[r2SCAN+U+rVV10] triclinic Mn₄O₃(AsO₄)₂ (space group P1̄, No. 2): enthalpy of formation = -1.76 eV atom⁻¹
[HSE06] rhombohedral Li₄SiO₄ (space group R3m, No. 160): enthalpy of formation = -2.27 eV atom⁻¹; vs experiment: Li4SiO4 (P21/m): formation enthalpy = -552.5 kcal/mol (298 K)
[PBE] hexagonal SrTe (space group P6₃/mmc, No. 194): enthalpy of formation = -1.72 eV atom⁻¹
[r2SCAN+U] KAgMnO3 (space group P21/m): enthalpy of formation = -1.44 eV atom⁻¹
[r2SCAN+rVV10] cubic Cs₂WO₄ (space group Fd3̄m, No. 227): enthalpy of formation = -2.33 eV atom⁻¹
[r2SCAN] hexagonal U₂Hf (space group P6₃/mmc, No. 194), no spin: enthalpy of formation = 0.01 eV atom⁻¹
[PBE] tetragonal Zr₉Ni₁₁ (space group I4/m, No. 87): enthalpy of formation = -0.40 eV atom⁻¹
[PBE] strontianite (SrCO3) (space group Pnma): enthalpy of formation = -2.29 eV atom⁻¹; vs experiment: formation enthalpy = -1218.4 kJ/mol (298 K)